Q: What does r2SCAN meta-GGA give for an O atom (bonded to 4 In; 3.43 Å from the defect) at interstitial H (charge -1; as H on metal; nearest metals In at 1.8 Å, In at 1.9 Å, In at 2.6 Å, Zn at 3.2 Å and In at 3.6 Å) in non-crystalline InGaZnO4 formed by cooling at 270 kelvin per picosecond (remark: such values missed their lab check; a learned potential made the glass; usually not the lowest form at this charge)?
A: The ¹⁷O quadrupole coupling constant (C_Q) is -1.40 MHz and the electric field gradient asymmetry parameter is 0.71.